First-principles data

PBEsol on r²SCAN+rVV10 geometries gives an M-phase (P21/c) ZrO₂ (1̄11) film with 6 layers of metal ions and vacuum on both sides (bare, defects per 44 Å²: 1 Zn on Zr and 1 V_O, dopant position: cation layer 1 (surface)) (remark: not checked against measurements) a doping energy with wurtzite ZnO as Zn reservoir and monoclinic ZrO₂ as product phase of 0.388 eV per Zn and a change in vacuum-level offset upon doping (face nearer the dopants minus far face) of 0.08 eV.